Simulation summary

At the rev-vdW-DF2 level, triclinic W3Te4S2 (No. 1) shows a hole mass (harmonic mean over directions) of 1.203 m_e.

At the DFT-r2SCAN level, tetragonal cobalt distannide (No. 140) shows a resistivity times mean free path, ρλ (along c) of 19.93 10⁻¹⁶ Ω m².

At the PBEsol+D3 level, trigonal InAlPAs (No. 156) (at 2 GPa) shows a theoretical band gap of 1.25 eV.

At the DFT (LDA) level, triclinic CsRb2K3TeS2Se3 (No. 1) shows a volume of 33.9 Å³/atom.